Calculated properties

Within r2SCAN+rVV10, the etch step *Y + *OH + HF(g) + H2O(g) → *Y-F + H2O(g) + H2O(g) (HF turning OH into H2O, with H2O as the proton's relay) on hydroxylated bixbyite Y2O3(111), with 3.1 bridging OH per nm² (simulation cell with a 1.94 nm² cross-section parallel to the surface) is found to have a Bader charge of the reacting F atom in the activated complex of -0.80 e.